| crystal | symmetry | method | remark | θD from elastic constants [K] |
|---|---|---|---|---|
| Sc3Se2SF3 | R32, #155 | PBEsol | - | 406.4 |
| SrLiAs | P-6m2 | optB88-vdW | - | 308.8 |
| SrHOI | P6_3mc, #186 | PBEsol | - | 209.1 |
| Cs2HSeI | P21/m | PBEsol | - | 97.65 |
| CsKLi2Te2 | P-3m1, #164 | PBEsol | - | 180.3 |
| Li4Ge4AsP3 | R3m, #160 | HSE06 | - | 333.3 |
| La2AsSe | R-3m | PBEsol | - | 274.7 |
| CdMn2TiO6 | R3, #146 | PBEsol | - | 492.7 |
| KSeO4 | P-1, #2 | MACE-MPA-0 (machine-learned potential) | - | 219.6 |
| Cd6ZnSe7 | R3m | PBEsol | - | 190.1 |
| SnPbSi2 | R3m, #160 | r2SCAN | - | 234.8 |
| Y4MnFeZn2C2 | I4/mmm, #139 | r2SCAN | doubtful | 395.0 |
| NaScS2 | P-3m1, #164 | PBEsol | - | 426.2 |
| LiAlSnPbO6 | R3 | SevenNet-l3i5 (machine-learned potential) | - | 458.8 |
| In3P2As | Pmn2_1, #31 | GFN1-xTB (tight binding) | - | 228.9 |
| Ag2CdGeSe2S2 | P1, #1 | PBEsol | - | 197.9 |
| PdSnTe | F-43m, #216 | PBEsol | - | 189.3 |
| TiRu2Ni | P4/mmm, #123 | HSE06 | - | 476.5 |
| In2Ga4AlSb7 | Imm2, #44 | PBEsol | - | 235.2 |
| NbMo3 | P4/mmm, #123 | LDA | - | 448.5 |
| Au4AgIn | C2/m, #12 | HSE06 | - | 155.9 |
| Ni2CuAl3 | Cmmm | HISS | - | 540.7 |
| CsAcS2 | P6_3/mmc, #194 | LDA | - | 201.2 |
| WCuAl2 | P4/mmm, #123 | r2SCAN | - | 403.9 |
| TiPtSi | P-62m, #189 | PBEsol | - | 426.1 |
| Ir2GeSb | Pmc2_1, #26 | PBEsol | - | 302.6 |
| SrCa2N2 | P-3m1, #164 | PBEsol | - | 368.6 |
| anti-K2NiF4-type Sr4Sb2O | - | r2SCAN | - | 269.3 |
| Ba4SbCl5 | Immm | PET-OMat-S (machine-learned potential) | - | 171.8 |
| BaIn2Se4 | I422, #97 | PBEsol | - | 184.8 |
| AlInSi2O7 | C2, #5 | LDA | - | 616.5 |
| Ti4NiPd | Cmmm | PBEsol | - | 429.3 |